| crystal | space group | case | functional | remark | result |
|---|---|---|---|---|---|
| AlSb | F-43m, #216 | Si_Al substitutional defect at a 30° Shockley partial with Al core, Burgers vector 1/6⟨112⟩, line along ⟨110⟩, glide plane (111), core structure: glide set, with its core atoms paired along the line, one defect per 17.5 Å of line | r²SCAN | not checked against measurements | (+1/0) transition level above the bulk valence band maximum for the defect in bulk material 1.23 eV; (0/-1) transition level above the bulk valence band maximum for the defect in bulk material 1.39 eV |
| SiC | P6_3mc, #186 | chromium on the silicon sublattice at the Si core of a basal 90° Shockley partial, 4H polytype, Burgers vector 1/3⟨1-100⟩, line along ⟨11-20⟩, glide plane (0001), core structure: glide set, with the double-period reconstruction, one defect per 12.3 Å of line | r²SCAN | not checked against measurements | Fermi level above the bulk VBM at which the defect at the core changes between charge states +1 and 0 0.98 eV; Fermi level above the bulk VBM at which the defect at the core changes between charge states 0 and -1 1.57 eV; (0/-1) transition level above the bulk valence band maximum for the defect in bulk material 2.19 eV |
| GaAs | F-43m, #216 | Si_Ga at the Ga core of the vacancy-type Frank partial dislocation, b = 1/3⟨111⟩, ξ = ⟨110⟩, SF plane (111), best core geometry from the search, supercell length 16.0 Å per defect along the line | HSE06 on r2SCAN geometries | not checked against measurements; includes the potential of a charged line, which depends on the cell | Fermi level above the bulk VBM at which the defect at the core changes between charge states +1 and -1 0.91 eV |
| Si | Fd-3m, #227 | Si_i at the core of the undissociated 60° dislocation, Burgers vector 1/2⟨110⟩, line along ⟨110⟩, glide plane (111), core structure: glide set, with a 5/7 ring and its core atoms paired along the line, one defect per 15.4 Å of line | r²SCAN | not checked against measurements | (+2/+1) transition level above the bulk valence band maximum for the defect in bulk material 0.42 eV; (+1/0) transition level above the bulk valence band maximum for the defect in bulk material 0.47 eV |
| ZnS | F-43m, #216 | interstitial silver at the 30° Shockley partial with an zinc core, Burgers vector 1/6⟨112⟩, line along ⟨110⟩, glide plane (111), core structure: glide set, unreconstructed, one defect per 15.2 Å of line | r²SCAN | not checked against measurements; includes the potential of a charged line, which depends on the cell | Fermi level above the bulk VBM at which the defect at the core changes between charge states +1 and -1 1.28 eV |
| GaP | F-43m | Mg on Ga's site at the Ga core of the 30° Shockley partial, Burgers vector 1/6⟨112⟩, line along ⟨110⟩, glide plane (111), core structure: glide set, with its core atoms paired along the line, one defect per 15.4 Å of line | r²SCAN | not checked against measurements; includes the potential of a charged line, which depends on the cell | Fermi level above the bulk VBM at which the defect at the core changes between charge states +1 and -1 0.73 eV |
| C | Fd-3m | interstitial Na at the Lomer edge dislocation, Burgers vector 1/2⟨110⟩, line along ⟨110⟩, glide plane (001), core structure: 5/7 ring, one defect per 10.1 Å of line | r²SCAN | not checked against measurements; the crystal between the cell's cores is strongly sheared | Fermi level above the bulk VBM at which the defect at the core changes between charge states +1 and 0 1.52 eV; Fermi level above the bulk VBM at which the defect at the core changes between charge states 0 and -1 2.46 eV; (+1/0) transition level above the bulk valence band maximum for the defect in bulk material 3.20 eV; (0/-1) transition level above the bulk valence band maximum for the defect in bulk material 3.87 eV |
| GaN | P6_3mc, #186 | substitutional O on the N site at a pure-edge threading dislocation (b = a), Burgers vector 1/3⟨11-20⟩, line along [0001], glide plane (1-100), core structure: 8 ring, one defect per 10.4 Å of line | r²SCAN | not checked against measurements | Fermi level above the bulk VBM at which the defect at the core changes between charge states +1 and -1 1.41 eV |
| InP | F-43m, #216 | Ge_In substitutional defect in the In core of a 60° full dislocation, Burgers vector 1/2⟨110⟩, line along ⟨110⟩, glide plane (111), core structure: glide set, with a 5/7 ring and a single period, one defect per 16.7 Å of line | HSE06 on r2SCAN geometries | not checked against measurements; includes the potential of a charged line, which depends on the cell | Fermi level above the bulk VBM at which the defect at the core changes between charge states +1 and -1 0.86 eV |
| AlAs | F-43m, #216 | interstitial copper at the 90° Shockley partial with an aluminum core, Burgers vector 1/6⟨112⟩, line along ⟨110⟩, glide plane (111), core structure: glide set, with the double-period reconstruction, one defect per 16.1 Å of line | r²SCAN | not checked against measurements | (+1/-1) transition level above the bulk valence band maximum for the defect in bulk material 1.80 eV |
| Ge | Fd-3m, #227 | sulfur replacing germanium at the Shockley partial of 30° character, Burgers vector 1/6⟨112⟩, line along ⟨110⟩, glide plane (111), core structure: glide set, with its core atoms paired along the line, one defect per 16.1 Å of line | r²SCAN | not checked against measurements | (+2/+1) transition level above the bulk valence band maximum for the defect in bulk material 0.09 eV; (+1/0) transition level above the bulk valence band maximum for the defect in bulk material 0.31 eV |